First-principles data

When a C atom (in C7H9MgO3; bonded to H, O and 2 C) of the adsorbed product of the step O-Mg(EtCp)* + O3 → O-Mg(EtCpO3)* (earlier: Mg(EtCp)2 binds at O-H and loses EtCp as EtCpH) on OH-terminated α-cristobalite SiO2(101) bearing 4.9 single Si–OH groups per square nanometer (coverage = 0.61/nm2) is calculated with PBEsol ΔSCF on r2SCAN+rVV10 geometries (remark: not checked against measurements; the product may have lower forms), the core-level C 1s binding-energy shift (relative to C bonded to H, 2 C and Mg in gaseous Mg(EtCp)2, C-C 1.42 Å, C-Mg 2.32 Å) is 1.51 eV. When a C atom (in C4H13N2Si; bonded to 3 H and C; one of 3 alike) of the adsorbed product of the step N-SiH2(NHtBu)* + NH2 → N-SiH(NH2)(NHtBu)* + H (earlier: SiH2(NHtBu)2 binds at N-H and loses NHtBu as tBuNH2) on β-Si3N4(0001) surface with 6.0 NH2 and 6.0 NH groups per nm² (coverage = 0.67/nm2) is calculated with r2SCAN ΔSCF on r2SCAN+rVV10 geometries (remark: not checked against measurements; the product may have lower forms), the core-level C 1s binding-energy shift (relative to C bonded to 3 H and C in gaseous SiH2(NHtBu)2) is -1.06 eV, the initial-state part of the C 1s shift (relative to C bonded to 3 H and C in gaseous SiH2(NHtBu)2) is -0.35 eV and the final-state (screening) part of the C 1s shift (relative to C bonded to 3 H and C in gaseous SiH2(NHtBu)2) is -0.71 eV. We ran PBEsol ΔSCF on r2SCAN+rVV10 geometries on a C atom (bonded to H and 2 C; one of 5 alike) of intact adsorbed SiPh(OMe)3 on bare (111)-oriented copper surface (coverage = 0.67/nm2) (remark: not checked against measurements) and found that its core-level C 1s binding-energy shift (relative to C bonded to H and 2 C in gaseous SiPh(OMe)3, a mean over 5 such atoms, after adding the adsorbate-free surface's work function) is -0.96 eV. We ran RPBE ΔSCF on r2SCAN+rVV10 geometries on a C atom (in C11H10Co2O5; bonded to O and Co, and to 3 Co of the surface; one of 3 alike) of the adsorbed product of the step CCTBA → CO* + C11H10Co2O5* (CCTBA dissociates at its Co-C bond) on bare (0001)-oriented cobalt surface (coverage = 1.19/nm2) (remark: not checked against measurements; the product may have lower forms) and found that its core-level C 1s binding-energy shift (relative to C bonded to O and Co in gaseous CCTBA, a mean over 6 such atoms, after adding the adsorbate-free surface's work function) is -2.67 eV. We ran HSE06 ΔSCF on r2SCAN+rVV10 geometries on a C atom (in C4H10Al; bonded to 2 H, C and Al; one of 2 alike) of reacted AlEt3 (split into C4H10Al (on Cu and O) and C2H5O (with O from the slab, with no bond to the surface)) on bare Cu2O(111) (coverage 0.81 per nm²) (remark: not checked against measurements; another termination may be more stable; the surface is metastable, as it has a lower form; other products may be lower) and found that its C 1s CLS (ref. C bonded to 2 H, C and Al in AlEt3 gas) is -0.24 eV. We ran HSE06 ΔSCF on r2SCAN+rVV10 geometries on a C atom (in CH3O3S; bonded to 3 H and S) of the adsorbed product of the step OH* + MeSO3H → O3SMe* + H2O on hydroxylated anatase TiO2(001) at a terminal OH coverage of 4.7 nm⁻² (coverage = 0.78/nm2) (remark: not checked against measurements; the real surface's full reconstruction is left out; the product may have lower forms) and found that its ΔBE(C 1s) vs. C bonded to 3 H and S in CH3SO3H(g) is -0.92 eV. We ran RPBE ΔSCF on r2SCAN+rVV10 geometries on a C atom (bonded to H and 3 F) of intact adsorbed CHF3 on structurally distorted (100)-oriented cubic TaN with a bare surface (coverage = 0.65/nm2) (remark: not checked against measurements; the thin slab distorts; the surface is metastable, as it has a lower form; the slab is probably too thin, so it may be 0.4 eV off) and found that its work-function-corrected C 1s binding-energy shift (φ of the adsorbate-free surface added) relative to C coordinated by H and 3 F in the free CHF3 molecule is -2.89 eV. When a C atom (bonded to 3 H and N; C-N 1.48 Å; one of 2 alike) of intact adsorbed Hf(NEtMe)4 on a-InGaZnO4 with OH coverage of 6.9 nm⁻² (coverage = 0.43/nm2) is calculated with HSE06 ΔSCF on r2SCAN+rVV10 geometries (remark: not checked against measurements; one small patch, and a learned potential made the glass; the surface is metastable, as it has a lower form; at best metastable, as a reacted form is lower), the C 1s binding-energy shift relative to gas-phase Hf(NEtMe)4 (C bonded to 3 H and N), averaged over 4 atoms of this kind is -0.27 eV. We ran r2SCAN ΔSCF on r2SCAN+rVV10 geometries on a C atom (in C9H15Pt; bonded to H, 2 C and Pt; one of 3 alike) of the adsorbed product of the step Pt(MeCp)Me3 → C9H15Pt* + H* (Pt(MeCp)Me3 dissociates at a C-H bond of the ring's methyl) on Ir(111) surface with a 1/4 ML (2×2) oxygen overlayer in fcc hollow sites (coverage = 0.98/nm2) (remark: not checked against measurements; the product may have lower forms) and found that its core-level C 1s binding-energy shift (relative to C bonded to H, 2 C and Pt in gaseous Pt(MeCp)Me3, C-C 1.43 Å, C-Pt 2.33 Å, after adding the adsorbate-free surface's work function) is 0.27 eV, its initial-state part of the C 1s shift (relative to C bonded to H, 2 C and Pt in gaseous Pt(MeCp)Me3, C-C 1.43 Å, C-Pt 2.33 Å, after adding the adsorbate-free surface's work function) is 2.05 eV and its final-state (screening) part of the C 1s shift (relative to C bonded to H, 2 C and Pt in gaseous Pt(MeCp)Me3, C-C 1.43 Å, C-Pt 2.33 Å, after adding the adsorbate-free surface's work function) is -1.78 eV. When a C atom (in C6H14NSi; bonded to 3 H and C; one of 4 alike) of reacted SiH3(NiPr2) (split into C6H14NSi (on Rh) and 3 × H (on Rh)) on bare (111)-oriented rhodium surface (coverage = 1.01/nm2) is calculated with PBEsol ΔSCF on r2SCAN+rVV10 geometries (remark: not checked against measurements; other products may be lower; the hole is probably overscreened in this small cell; a charge-transfer final state, so the main line may lie higher), the C 1s binding energy shift with respect to C bound to 3 H and another C in gaseous SiH3(NiPr2) (adsorbate-free surface's work function added) is -0.52 eV. We ran r2SCAN ΔSCF on r2SCAN+rVV10 geometries on a C atom (bonded to 3 H and Si; one of 3 alike) of intact adsorbed SiMe3Cl on monoclinic HfO2(001) after fluorination, with 7.6 F atoms/nm² in bridge sites (coverage = 0.95/nm2) (remark: not checked against measurements; one of several forms of this termination; the surface is metastable, as it has a lower form; at best metastable, as a reacted form is lower) and found that its shift of the carbon 1s binding energy from that of carbon bonded to 3 H and one Si in trimethylsilyl chloride vapour is -0.18 eV, its initial-state effect on the C 1s CLBE shift, referenced to C bonded to 3 H and Si in SiMe3Cl vapor is 0.89 eV and its final-state (screening) part of the C 1s shift relative to C bonded to 3 H and Si in gaseous SiMe3Cl is -1.07 eV. We ran HSE06 ΔSCF on r2SCAN+rVV10 geometries on a C atom (bonded to H, N and C; one of 2 alike) of intact adsorbed pyridine on clean α-Al2O3(1-102) (coverage = 0.82/nm2) (remark: not checked against measurements; less sure, as electrons probably drifted into a level that the hole pulls down) and found that its ΔEB(C 1s) vs. C bonded to H, N and C in gas-phase pyridine is 0.31 eV. When a C atom (bonded to H and 2 C, and to Ge of the surface) of intact adsorbed RuCp2 on bare Ge(100), with buckled dimers (p(2×2)) (coverage 0.78 per nm²) is calculated with HSE06 ΔSCF on r2SCAN+rVV10 geometries (remark: not checked against measurements; partly dissociated, with a bond stretched by over 18%), the core-level C 1s binding-energy shift (relative to C bonded to H, 2 C and Ru in gaseous RuCp2) is -1.17 eV. We ran r2SCAN ΔSCF on r2SCAN+rVV10 geometries on a C atom (in C4H10O3P; bonded to 2 H, C and P) of reacted BuPO3H2 (split into C4H10O3P (on Ti) and H (on Ti)) on clean TiN(100) surface (coverage = 0.56/nm2) (remark: not checked against measurements; other products may be lower; the hole is probably overscreened in this small cell; a charge-transfer final state, so the main line may lie higher) and found that its core-level C 1s binding-energy shift (relative to C bonded to 2 H, C and P in gaseous BuPO3H2, after adding the adsorbate-free surface's work function) is -2.16 eV and its final-state (screening) part of the C 1s shift (relative to C bonded to 2 H, C and P in gaseous BuPO3H2, after adding the adsorbate-free surface's work function) is -1.30 eV. We ran r2SCAN ΔSCF on r2SCAN+rVV10 geometries on a C atom (in C8H19N2Ta; bonded to 2 H, N and C; C-N 1.47 Å, C-C 1.52 Å) of the adsorbed product of the step O-H* + O-Ta(NtBu)(NEt2)2* → (O)2Ta(NtBu)(NEt2)* + HNEt2 (earlier: Ta(NtBu)(NEt2)3 binds at O-H and loses NEt2 as HNEt2) on a-Ta2O5 with OH coverage of 4.7 nm⁻² (coverage = 0.79/nm2) (remark: not checked against measurements; one small patch, and a learned potential made the glass; the surface is metastable, as it has a lower form; the product may have lower forms) and found that its core-level C 1s binding-energy shift (relative to C bonded to 2 H, N and C in gaseous Ta(NtBu)(NEt2)3, a mean over 6 such atoms) is -0.78 eV, its initial-state part of the C 1s shift (relative to C bonded to 2 H, N and C in gaseous Ta(NtBu)(NEt2)3, a mean over 6 such atoms) is 0.33 eV and its final-state (screening) part of the C 1s shift (relative to C bonded to 2 H, N and C in gaseous Ta(NtBu)(NEt2)3, a mean over 6 such atoms) is -1.11 eV. When a C atom (in C2H6Ga; bonded to 3 H and Ga; one of 2 alike) of the adsorbed product of the step O-H* + GaMe3 → O-GaMe2* + CH4 on rutile SnO2(110) bearing terminal and bridging OH at 4.7 and 4.7 nm⁻² respectively (coverage = 0.78/nm2) is calculated with r2SCAN ΔSCF on r2SCAN+rVV10 geometries (remark: not checked against measurements; the product may have lower forms), the C 1s core-level shift relative to C bonded to 3 H and Ga in gas-phase GaMe3 is -0.95 eV, the initial-state part of the C 1s binding-energy shift relative to C bonded to 3 H and Ga in gas-phase GaMe3 is 0.11 eV and the final-state part of the C 1s binding-energy shift vs. C bonded to 3 H and Ga in gas-phase TMGa is -1.06 eV. We ran PBEsol ΔSCF on r2SCAN+rVV10 geometries on a C atom (bonded to H, 2 C and Co, and to Si of the surface) of intact adsorbed CoCp(CO)2 on bare (010) surface of NiSi (space group Pnma, b < a and b < c) (coverage = 0.89/nm2) (remark: not checked against measurements; the thin slab distorts; the surface is metastable, as it has a lower form; partly dissociated, with a bond stretched by over 18%) and found that its core-level C 1s binding-energy shift (relative to C bonded to H, 2 C and Co in gaseous CoCp(CO)2, after adding the adsorbate-free surface's work function) is -2.17 eV. We ran PBEsol ΔSCF on r2SCAN geometries on the Be_C-H_i complex in C [Fd-3m] (charge -1, atom: C with 1 H at 1.12 Å, 3 C at 1.52 to 1.53 Å and 1 Be at 1.87 Å, 1.1 Å from the defect) (remark: such values missed their lab check; one k-point can split like atoms by about 0.3 eV; it made C-H's shift too negative) and found that its C 1s XPS chemical shift relative to the defect-free host is -1.33 eV. When a C atom (bonded to H and 2 C, and to Mo of the surface; C-C 1.46 to 1.47 Å, C-surface Mo 2.45 Å) of intact adsorbed (benzene)(1,3-cyclohexadiene)ruthenium on bare (110)-oriented molybdenum surface (coverage = 0.89/nm2) is calculated with RPBE ΔSCF on r2SCAN+rVV10 geometries (remark: not checked against measurements; partly dissociated, with a bond stretched by over 18%), the core-level C 1s binding-energy shift (relative to C bonded to H, 2 C and Ru in gaseous Ru(C6H6)(chd), a mean over 6 such atoms, after adding the adsorbate-free surface's work function) is -1.35 eV. We ran PBEsol ΔSCF on r2SCAN+rVV10 geometries on a C atom (bonded to 3 H and C; 2.6 Å above the adsorbate-free surface's top heavy atom; one of 2 alike) of intact adsorbed SiH2(NEt2)2 on Ru(0001), with a quarter layer of O in hcp hollows (2×2) (coverage 0.57 per nm²) (remark: not checked against measurements; partly dissociated, with a bond stretched by over 18%; at best metastable, as a reacted form is lower; a bond of the surface opens) and found that its core-level C 1s binding-energy shift (relative to C bonded to 3 H and C in gaseous SiH2(NEt2)2, after adding the adsorbate-free surface's work function) is -0.51 eV. We ran r2SCAN ΔSCF on r2SCAN+rVV10 geometries on a C atom (in C4H10Al; bonded to 3 H and C; 2.2 Å above the adsorbate-free surface's top heavy atom) of reacted AlEt3 (split into C4H10Al (on Ga and O) and C2H5 (on Ga)) on clean β-Ga2O3(010) slab (coverage = 0.73/nm2) (remark: not checked against measurements; the surface is metastable, as it has a lower form; other products may be lower) and found that its C 1s chemical shift ΔEb against C with 3 H and one C as neighbours in a free triethylaluminium (TEAl) molecule is 0.41 eV, its initial-state C 1s core-level binding-energy shift (reference: C bonded to 3 H and C in gaseous AlEt3) is 1.61 eV and its CLS_FS of C 1s with respect to C bonded to 3 H and C in gaseous AlEt3 is -1.20 eV. We ran PBEsol ΔSCF on r2SCAN+rVV10 geometries on a C atom (in C2H5S; bonded to 3 H and C) of reacted EtSH (split into C2H5S (on La) and H (on O)) on bare hexagonal La2O3(0001) surface (coverage = 0.83/nm2) (remark: not checked against measurements; other products may be lower; a little less sure, as it converged slowly) and found that its C 1s binding energy shift relative to C bonded to 3 H and C in gas-phase ethanethiol is -1.47 eV. We ran HSE06 ΔSCF on r2SCAN+rVV10 geometries on a C atom (in CH4GaO; bonded to 3 H and Ga) of the adsorbed product of the step O-GaMe2* + H2O → O-GaMe(OH)* + CH4 (earlier: GaMe3 binds at O-H and loses Me as CH4) on hydroxylated (111)-oriented slab of bixbyite In2O3 with 3.4 bridged OH groups per nm² (coverage = 0.56/nm2) (remark: not checked against measurements; the product may have lower forms) and found that its C 1s core-level shift relative to C bonded to 3 H and Ga in gas-phase GaMe3 is -1.15 eV. We ran RPBE ΔSCF on r2SCAN+rVV10 geometries on a C atom (bonded to 3 H and Si; one of 3 alike) of intact adsorbed SiMe3(NMe2) on bare Pd(111) (coverage 0.95 per nm²) (remark: not checked against measurements) and found that its core-level C 1s binding-energy shift (relative to C bonded to 3 H and Si in gaseous SiMe3(NMe2), after adding the adsorbate-free surface's work function) is -0.86 eV. We ran HSE06 ΔSCF on r2SCAN+rVV10 geometries on a C atom (bonded to 3 H and N; one of 6 alike) of intact adsorbed Al(NMe2)3 on Si(100)(2×1) with 0.5 ML OH and 0.5 ML H paired on each dimer, with OH confined to one side of the row (coverage = 0.85/nm2) (remark: not checked against measurements; the surface is metastable, as it has a lower form; at best metastable, as a reacted form is lower) and found that its C 1s BE shift referenced to C with 3 H and one N as bonded neighbours in Al(NMe2)3 vapour is -1.31 eV. We ran HSE06 ΔSCF on r2SCAN+rVV10 geometries on a C atom (bonded to 3 H and N; C-N 1.49 Å; one of 2 alike) of intact adsorbed Hf(NMe2)4 on F/AlN(0001) at θ = 0.75 F per surface Al (coverage = 1.00/nm2) (remark: not checked against measurements; the slab has an unscreened polarization field; partly dissociated, with a bond stretched by over 18%; a bond of the surface opens) and found that its core-level shift of C 1s, referenced to C bonded to 3 H and N in isolated Hf(NMe2)4, mean of 8 such atoms is 0.55 eV. When a C atom (bonded to 1 H at 1.09 Å and 3 Si at 1.79 to 1.84 Å; bonded to the added H; 1.0 Å into the 4H-SiC from the interface) at N on C's site with added H (charge 0; 2.1 Å into the 4H-SiC from the interface) in a stack of SiO2 film on (11-20)-oriented 4H-SiC is calculated with r2SCAN ΔSCF on HSE06 geometries (remark: atoms' shifts narrowly missed their lab check; one small model of the interface), the C 1s CLS vs. the same atom with the defect absent is -1.63 eV. We ran r2SCAN ΔSCF on r2SCAN+rVV10 geometries on a C atom (in C2H5; bonded to 2 H and C, and to Pt of the surface; one of 2 alike) of reacted AlEt3 (split into C2H5Al (on Pt) and 2 × C2H5 (on Pt)) on bare (111)-oriented platinum surface (coverage = 0.94/nm2) (remark: not checked against measurements; other products may be lower) and found that its core-level C 1s binding-energy shift (relative to C bonded to 2 H, C and Al in gaseous AlEt3, after adding the adsorbate-free surface's work function) is -0.33 eV, its initial-state part of the C 1s shift (relative to C bonded to 2 H, C and Al in gaseous AlEt3, after adding the adsorbate-free surface's work function) is 2.52 eV and its final-state (screening) part of the C 1s shift (relative to C bonded to 2 H, C and Al in gaseous AlEt3, after adding the adsorbate-free surface's work function) is -2.85 eV. We ran PBEsol ΔSCF on r2SCAN geometries on the C_i-F_i complex in 4H-SiC [P63mc] (4H polytype, charge -3, atom: C with 1 C at 1.49 Å and 4 Si at 1.71 to 2.18 Å, part of the defect) (remark: such values missed their lab check) and found that its C 1s BE shift referenced to the mean over C sites in the pristine host is -2.83 eV. When a C atom (in C3H7O; bonded to 3 H and C; C-C 1.52 Å) of reacted iPrOH (split into C3H7O (on Ga) and H (on N)) on bare GaN(10-10) (coverage 1.01 per nm²) is calculated with PBEsol ΔSCF on r2SCAN+rVV10 geometries (remark: not checked against measurements; other products may be lower), the core-level C 1s binding-energy shift relative to C bonded to 3 H and C in gaseous iPrOH, a mean over 2 such atoms is -1.35 eV. When a C atom (in C12H30MoN4; bonded to 3 H and N; one of 4 alike) of reacted Mo(NtBu)2(NMe2)2 (split into C10H24MoN3 (on W) and C2H6N (on W)) on bare (110)-oriented tungsten surface (coverage = 0.67/nm2) is calculated with r2SCAN ΔSCF on r2SCAN+rVV10 geometries (remark: not checked against measurements; other products may be lower), the core-level C 1s binding-energy shift (relative to C bonded to 3 H and N in gaseous Mo(NtBu)2(NMe2)2, after adding the adsorbate-free surface's work function) is -0.69 eV, the initial-state part of the C 1s shift (relative to C bonded to 3 H and N in gaseous Mo(NtBu)2(NMe2)2, after adding the adsorbate-free surface's work function) is 1.48 eV and the final-state (screening) part of the C 1s shift (relative to C bonded to 3 H and N in gaseous Mo(NtBu)2(NMe2)2, after adding the adsorbate-free surface's work function) is -2.17 eV. We ran HSE06 ΔSCF on r2SCAN geometries on the Al_B-C_B complex in h-BN (at the measured lattice, charge +1, atom: C with 3 N at 1.33 to 1.39 Å, part of the defect) (remark: such values missed their lab check) and found that its C 1s core-level binding energy shift relative to substitutional C on the N site in charge state -1 is 10.25 eV.